Computed values

compound & symmetry & case & measured & theory & result \\
\hline
YAlO3 & R-3c & - & YAlO3 (Pnma): density 5.37 g/cm³ (298 K, Ce-activated) & r2SCAN+rVV10 & calculated density 5.43 g cm⁻³; E$_{compound}$ − E$_{competing}$ phases 25 meV per atom; cohesive energy 7.01 eV per atom \\
rhombohedral GaGeIrNi & No. 146 & - & - & DFT-r2SCAN & calculated density 12.01 g cm⁻³; E$_{compound}$ − E$_{competing}$ phases 60 meV per atom; cohesive energy 4.95 eV per atom; electronic density of states at the Fermi level N(E$_F$) 0.17 per eV per atom \\
monoclinic Na$_5$C$_2$H$_3$Cl$_5$ & No. 10 & no spin & - & DFT-r2SCAN & calculated density 2.04 g cm⁻³; cohesive energy 3.70 eV per atom \\
LiHg2InTe4 & I-42m & - & - & r2SCAN+rVV10 & calculated density 6.38 g cm⁻³; E$_{compound}$ − E$_{competing}$ phases 4 meV per atom; cohesive energy 2.42 eV per atom \\
rhombohedral LaN$_3$W & - & - & - & DFT-r2SCAN & calculated density 9.35 g cm⁻³; cohesive energy 6.47 eV per atom \\
orthorhombic AcP$_3$Zn$_3$ & No. 62 & - & - & r2SCAN+rVV10 & calculated density 6.08 g cm⁻³; E$_{compound}$ − E$_{competing}$ phases -67 meV per atom; cohesive energy 3.54 eV per atom \\
rhombohedral KS$_2$Y & No. 166 & - & - & DFT-r2SCAN & calculated density 3.08 g cm⁻³; cohesive energy 4.91 eV per atom \\
rhombohedral ordered Rb$_{0.5}$K$_{0.5}$SiH$_3$ & No. 166 & - & - & DFT-r2SCAN & calculated density 1.59 g cm⁻³; E$_{compound}$ − E$_{competing}$ phases 26 meV per atom; cohesive energy 2.66 eV per atom \\
TaNi6Sn & P4/mmm & - & - & DFT-r2SCAN & calculated density 11.02 g cm⁻³; E$_{compound}$ − E$_{competing}$ phases 6 meV per atom; cohesive energy 5.13 eV per atom; electronic density of states at the Fermi level N(E$_F$) 0.51 per eV per atom \\
tetragonal GeHgMgS$_4$ & No. 82 & - & - & r2SCAN+rVV10 & calculated density 4.42 g cm⁻³; cohesive energy 3.40 eV per atom \\
tetragonal La$_2$RuTl & No. 123 & - & - & r2SCAN+rVV10 & calculated density 9.19 g cm⁻³; E$_{compound}$ − E$_{competing}$ phases 62 meV per atom; cohesive energy 4.72 eV per atom; electronic density of states at the Fermi level N(E$_F$) 0.67 per eV per atom \\
tetragonal CoFeLaSi$_2$ & No. 119 & - & - & DFT-r2SCAN & calculated density 6.28 g cm⁻³; E$_{compound}$ − E$_{competing}$ phases 34 meV per atom; cohesive energy 5.09 eV per atom; electronic density of states at the Fermi level N(E$_F$) 0.65 per eV per atom \\